orthorhombic Tl2AgBrCl2 [Pnma, No. 62] | DFT-r2SCAN | computed lowest direct bandgap 2.94 eV
SrB2O4 [Pbcn] | DFT-HSE06 | computed lowest direct bandgap 6.93 eV
monoclinic Ag2MgSiTe4 [Pc, No. 7] | DFT-HSE06 | computed lowest direct bandgap 1.87 eV
hexagonal PaCoGe [P63mc, No. 186] | DFT-HSE06 | computed lowest direct bandgap 0.32 eV